| crystal | space group | functional | remark | result |
|---|---|---|---|---|
| rhombohedral Li15Cu8Si8 | R-3m, rhombohedral | DFT (r2SCAN) | - | mass per unit volume 3.68 g/cc; formation energy with respect to competing phases 0 meV/atom; cohesion energy 3.25 eV atom⁻¹; electronic density of states at the Fermi level N(EF) 0.23 per eV per atom |
| rhombohedral Li2Cu2H | R-3m, rhombohedral | DFT (r2SCAN) | - | line resistivity at 8 nm linewidth and 300 K (square cross-section, r2SCAN) 9.2 uOhm cm |
| tetragonal CaYSe4 | P4mm, tetragonal | optB86b-vdW | - | net spin moment 0.00 μB per atom |
| rhombohedral perovskite CsGeBr3 | - | r2SCAN with spin-orbit coupling | - | CBM Rashba splitting parameter calculated with r²SCAN 0.09 eV Å; r2SCAN Rashba coefficient αR at the valence band maximum 0.40 eV Å; ΔE_valley (VBM, r2SCAN) 0.000 meV |
| rhombohedral LiVO3 | R3c, rhombohedral | at 0 K, r2SCAN+rVV10 | - | largest clamped electro-optic coefficient 19.52 pm/V; largest n³r at constant strain 237.8 pm/V; maximum clamped electro-optic figure of merit n³r/ε (ε along the field) 15.86 pm/V |
| trigonal Ba2PI | P-3m1, trigonal | r2SCAN+rVV10 | - | mean refractive index change per unit pressure 33.04 10⁻³ per GPa; largest stress-optical coefficient 38.5 per TPa; highest AO figure of merit for longitudinal acoustic waves 44.87 10⁻¹⁵ s³/kg; max. Brillouin FOM (n⁷p²/ρv) 1140.7 10⁻⁹ m² s/kg |
| orthorhombic LiPd2B | Amm2, orthorhombic | DFT (r2SCAN) | - | mass per unit volume 7.98 g/cc; cohesion energy 4.20 eV atom⁻¹; electronic density of states at the Fermi level N(EF) 0.295 per eV per atom |
| triclinic BaBeAlI7 | P1, triclinic | hybrid DFT (HSE06) | - | calculated E_gap 3.72 eV |
| orthorhombic Na3Sm2(BO3)3 | Ima2, orthorhombic | DFT (r2SCAN) | without LO-TO splitting | ω_max(Γ) 1380 1/cm |
| trigonal Li2ThN2 | P-3, trigonal | DFT (r2SCAN) | - | calculated min. direct gap 2.76 eV |
| Na2ZnGeO4 | Pc | DFT (r2SCAN) | - | electron density-of-states effective mass 0.38 m_e; minimum directional electron effective mass 0.37 m_e; electron effective mass in the heaviest direction 0.40 m_e; CB to CB+1 separation ΔE at the CBM k-point 3.55 eV; hole density-of-states effective mass 11.02 m_e; hole effective mass in the lightest direction 5.45 m_e |
| tetragonal ScTiRh5P2 | P4/mmm, tetragonal | DFT (r2SCAN) | - | V/N 14.4 A^3/atom |